Calculated properties

GaIn3Se4 [R3m] was studied in r2SCAN+D3(BJ)-ATM, where its atomic volume equals 28.5 Å3/atom.
Ca2SrBaSb2O [I4mm] (-2.4% biaxial strain in the (001) plane) was studied in r2SCAN (remark: without LO-TO splitting), where its highest-frequency Γ mode without LO–TO splitting equals 306 cm^-1.
BeO [F-43m] was studied in HSE06+BSE, where its lowest direct exciton binding energy equals 0.630 eV, its EX (lowest bright state) equals 8.846 eV and its 589 nm refractive index with excitonic contributions included equals 1.821. Experimentally, BeO (bromellite, P63mc) has a refractive index of 1.725. Experimentally, BeO (wurtzite, P63mc) has an exciton binding energy of 175 meV.
Within Hartree-Fock, orthorhombic ZnGeN2 [Pna2_1] (-2% uniaxial strain along [100]) is found to have a computed lowest direct band-gap energy E_dir of 11.03 eV. Measurements on unstrained ZnGeN2 (Pna21) find a band gap of 3.2 eV.